According to Stillinger-Weber (force field), SSeZn2 (P-4m2) ((001) plane strained biaxially by +3%, remaining dimensions unchanged) has a strain energy of 20.26 meV per atom and an average of the two in-plane principal stresses (tension taken as positive) of 4.811 GPa.
According to rev-vdW-DF2, a nanosheet of GeS2Sn (+0.75% in-plane uniaxial strain perpendicular to the shortest lattice vector) has a strain energy of 0.038 meV per atom and a σ_2D (uniaxial, tensile positive) of 0.147 N/m.
At the MACE-MPA-0 (machine-learned potential) level, β1-PdZn (ε_[100] = -1%, uniaxial) shows a strain energy of 0.429 meV per atom and an axial stress under uniaxial loading (tensile positive) of -0.999 GPa.
According to r2SCAN meta-GGA, MgCdZnO3 (Cm) (+1.5% biaxial strain in the (001) plane, other dimensions held) has a strain energy of 4.629 meV per atom and an average of the two in-plane principal stresses (tension taken as positive) of 3.816 GPa.
According to PBE+D3(BJ), trigonal Te (P3121) (+2.4% biaxial strain in the (0001) plane) has a strain energy of 4.234 meV per atom and an average of the two in-plane principal stresses (tension taken as positive) of 0.862 GPa.
At the PET-MAD-S 1.6 (machine-learned potential) level, Cd2SeTe (Cm) (ε_[010] = +1.5%, uniaxial) shows a strain energy of 0.797 meV per atom and an axial stress under uniaxial loading (tensile positive) of 0.544 GPa.
At the PET-OMat-S (machine-learned potential) level, HfN6Ti4Zr (C2) (applied [001]–[010] shear of +3.38%) shows a strain energy of 5.143 meV per atom and a τ of 4.731 GPa.
According to PET-OMat-S (machine-learned potential), Fe3NiB2 (Cmcm) (+2% biaxial strain in the (001) plane, other dimensions held) has a strain energy of 11.48 meV per atom and an average of the two in-plane principal stresses (tension taken as positive) of 9.661 GPa.
According to GGA-PBE, GaIn4Sb5 (R3m) (ε_[11-20] = +0.5%, uniaxial) has a strain energy of 0.135 meV per atom and an axial stress under uniaxial loading (tensile positive) of 0.259 GPa.
At the LAK level, a nanosheet of GaSe (both in-plane lattice constants changed by +1.6%) shows a strain energy of 6.183 meV per atom and a mean in-plane stress (σ_xx + σ_yy)/2 (negative in compression) of 1.929 N/m.
At the GGA-PBE level, Lu3CuS3Te2 (P-62m) (+1.5% biaxial strain in the (10-10) plane) shows a strain energy of 1.703 meV per atom and an average of the two in-plane principal stresses (tension taken as positive) of 0.551 GPa.
At the GFN1-xTB (tight binding) level, Co3NiSi4 (R3) (ε_[1-100] = -3%, uniaxial) shows a strain energy of 5.401 meV per atom and an axial stress under uniaxial loading (tensile positive) of -4.815 GPa.
At the r2SCAN meta-GGA level, Sr2ZrTiO6 (Fm-3m) (+1% biaxial strain in the (111) plane) shows a strain energy of 2.435 meV per atom and an average of the two in-plane principal stresses (tension taken as positive) of 3.220 GPa.
At the MACE-MPA-0 (machine-learned potential) level, Ga4PAsSb2 (Cm) (-2% biaxial strain in the (001) plane) shows a strain energy of 6.339 meV per atom and an average of the two in-plane principal stresses (tension taken as positive) of -2.009 GPa.
At the PET-OMAD-S (machine-learned potential) level, AlBi2HfTl (P-4m2) ((100) plane strained biaxially by -2.4%, remaining dimensions unchanged) shows a strain energy of 9.452 meV per atom and an average of the two in-plane principal stresses (tension taken as positive) of -2.176 GPa.
According to PET-MAD-S 1.6 (machine-learned potential), C2Rh6ScSe2 (Pm) (+1% isotropic strain within the (010) plane) has a strain energy of 1.253 meV per atom and an average of the two in-plane principal stresses (tension taken as positive) of 1.375 GPa.
At the GGA-PBEsol level, Ba2ZrPbO6 (Fm-3m) (+2% biaxial strain in the (111) plane) shows a strain energy of 8.914 meV per atom and an average of the two in-plane principal stresses (tension taken as positive) of 4.881 GPa.
At the DFT-LDA level, hexagonal-diamond Ge (P63/mmc) (+0.5% uniaxial strain along [11-20]) shows a strain energy of 0.230 meV per atom and an axial stress under uniaxial loading (tensile positive) of 0.683 GPa.
At the revPBE+D3(BJ) level, GeSSe3Sn (P3m1) (+2% strain along [1-100], no Poisson relaxation) (remark: doubtful: it relaxed to a cell whose proportions differ from the given one's by over 8%) shows a strain energy of 3.139 meV per atom and an axial stress under uniaxial loading (tensile positive) of 2.184 GPa.
According to GFN1-xTB (tight binding), GeSi7 (R3) (+2.4% isotropic strain within the (0001) plane) has a strain energy of 8.619 meV per atom and an average of the two in-plane principal stresses (tension taken as positive) of 2.636 GPa.
According to GGA-PBEsol, GeHfNiSi (Pm) (+2.4% isotropic strain within the (001) plane) (remark: doubtful) has a strain energy of 8.945 meV per atom.
At the Tersoff (force field) level, Ge2Si3 (Cm) (-2% biaxial strain in the (010) plane) shows a strain energy of 10.49 meV per atom and an average of the two in-plane principal stresses (tension taken as positive) of -4.090 GPa.
According to SevenNet-0 (machine-learned potential), cubic Na3SbSe4 (+1.2% isotropic strain within the (001) plane) has a strain energy of 0.762 meV per atom and an average of the two in-plane principal stresses (tension taken as positive) of 0.379 GPa.
At the SevenNet-0+D3(BJ) (machine-learned potential) level, Ga2In2SSe3 (P3m1) (-3% strain along [11-20], no Poisson relaxation) shows a strain energy of 5.527 meV per atom and an axial stress under uniaxial loading (tensile positive) of -2.299 GPa.